Computed values

1. Ir (iridium) (space group Fm-3m, No. 225), suspended (110)-oriented film, 3 nm in thickness,, [1-10] transport, 22 ML slab, 300 K: DFT (r2SCAN) (remark: not checked against measurements) ballistic conductance per width 58.8 G₀/nm, ballistic conductance per cross-sectional area 1.52 ×10¹⁵ S/m², ratio to the bulk's ballistic conductance per area 0.758, ratio to the bulk's conductivity (at the same constant relaxation time) 0.609
2. Au (gold) (space group Fm-3m, No. 225), suspended (100)-oriented film, 1.24 nm in thickness,, [001] transport, 6 ML slab, 300 K: DFT (r2SCAN) (remark: not checked against measurements) ballistic conductance per width 12.9 G₀/nm, ballistic conductance per cross-sectional area 0.806 ×10¹⁵ S/m², ratio to the bulk's ballistic conductance per area 0.929, ratio to the bulk's conductivity (at the same constant relaxation time) 0.885
3. CuAl2 (copper dialuminide) (space group I4/mcm, No. 140), suspended (110)-oriented film, 0.57 nm in thickness,, 5-layer slab, Al-terminated on both sides, outermost Al–Al interlayer spacing 1.35 Å before relaxation, ordered Cl adlayer on the top surface at 4.9 atoms/nm², transport along [1-1-1] at 300 K: PBEsol on rescaled r²SCAN geometries (remark: not checked against measurements) ballistic conductance per width (Fermi level shifted by -0.2 eV) 4.90 G₀/nm, ballistic conductance per width (Fermi level shifted by -0.1 eV) 5.49 G₀/nm, ballistic conductance per width (Fermi level shifted by +0.1 eV) 5.66 G₀/nm, ballistic conductance per width (Fermi level shifted by +0.2 eV) 4.76 G₀/nm
4. Ru (ruthenium) (space group P63/mmc, No. 194), suspended (0001)-oriented film, 2.99 nm in thickness,, 14-atomic-layer slab, ordered N adsorption on the top side at a coverage of 7.9 × 10¹⁴ atoms/cm², conduction along [11-20] at 300 K: PBEsol on rescaled r²SCAN geometries (remark: not checked against measurements) ballistic conductance per width (Fermi level shifted by -0.2 eV) 46.6 G₀/nm, ballistic conductance per width (Fermi level shifted by -0.1 eV) 48.2 G₀/nm, ballistic conductance per width (Fermi level shifted by +0.1 eV) 49.6 G₀/nm, ballistic conductance per width (Fermi level shifted by +0.2 eV) 51.2 G₀/nm
5. RuAl (ruthenium aluminide) (space group Pm-3m, No. 221), suspended (111)-oriented film, 0.78 nm in thickness,, thickness 9 atomic layers, two Al-terminated surfaces, plus an ordered top-side H adlayer, areal density 6.5 at./nm², T = 300 K, I ∥ [10-1]: DFT (r2SCAN) (remark: not checked against measurements) ballistic conductance per width (Fermi level shifted by -0.2 eV) 7.25 G₀/nm, ballistic conductance per width (Fermi level shifted by -0.1 eV) 6.50 G₀/nm, ballistic conductance per width (Fermi level shifted by +0.1 eV) 6.20 G₀/nm, ballistic conductance per width (Fermi level shifted by +0.2 eV) 6.44 G₀/nm
6. Os (osmium) (space group P63/mmc, No. 194), suspended (0001)-oriented film, 0.86 nm in thickness,, [11-20] transport, 4 ML slab, 300 K: PBEsol on rescaled r²SCAN geometries (remark: not checked against measurements) ballistic conductance per width (Fermi level shifted by -0.2 eV) 17.6 G₀/nm, ballistic conductance per width (Fermi level shifted by -0.1 eV) 16.6 G₀/nm, ballistic conductance per width (Fermi level shifted by +0.1 eV) 16.6 G₀/nm, ballistic conductance per width (Fermi level shifted by +0.2 eV) 17.7 G₀/nm
7. Mo (molybdenum) (space group Im-3m, No. 229), suspended (111)-oriented film, 2.28 nm in thickness,, [1-21] transport, 25 ML slab, 300 K: RPBE on rescaled r²SCAN geometries (remark: not checked against measurements) ballistic conductance per width (Fermi level shifted by -0.2 eV) 16.4 G₀/nm, ballistic conductance per width (Fermi level shifted by -0.1 eV) 14.8 G₀/nm, ballistic conductance per width (Fermi level shifted by +0.1 eV) 14.9 G₀/nm, ballistic conductance per width (Fermi level shifted by +0.2 eV) 14.6 G₀/nm
8. TiN (titanium nitride) (space group Fm-3m, No. 225), suspended (100)-oriented film, 0.64 nm in thickness,, 3-atomic-layer slab, ordered N adsorption on the top side at a coverage of 5.6 × 10¹⁴ atoms/cm², conduction along [011] at 300 K: DFT (r2SCAN) (remark: not checked against measurements; the adsorbed layer is unstable against desorbing as molecules) ballistic conductance per width 7.33 G₀/nm, ballistic conductance per cross-sectional area 0.894 ×10¹⁵ S/m², ratio to the bulk's ballistic conductance per area 0.711, ratio to the bulk's conductivity (at the same constant relaxation time) 0.586, ratio to the clean film's ballistic conductance (along the same crystal direction) 0.759